Simulation summary

Compound	Symmetry	Functional	Remark	Result
Ru2Sc3Zn	P4/mmm, no. 123	PET-OMat-S (machine-learned potential)	-	elastic stiffness constant C44 44.59 GPa; Poisson's ratio (Voigt–Reuss–Hill average) 0.304; longitudinal wave speed c_L in a polycrystal 5.061 km s⁻¹; polycrystalline transverse sound velocity 2.685 km s⁻¹; Debye temperature from elastic constants 344.2 K
NbVPt3Zn	I4/mmm	r2SCAN-L	-	near-Fermi-level density of states (DOS, window half-width ≈ 0.4 eV) 0.627 states/eV per atom
AgPdZn2	Fm-3m, no. 225	PET-OMAD-S (machine-learned potential)	-	shear modulus (VRH average) 23.19 GPa; aggregate Young's modulus Y (VRH) 65.72 GPa; elastic stiffness constant C11 133.0 GPa; elastic stiffness constant C12 130.7 GPa; elastic stiffness constant C44 71.99 GPa; Poisson's ratio (Voigt–Reuss–Hill average) 0.417
AsGe2Hg2P3	C2, no. 5	DFT-r2SCAN	doubtful: the gap is so narrow that the bands may be crossed or inverted	calculated energy gap 0.09 eV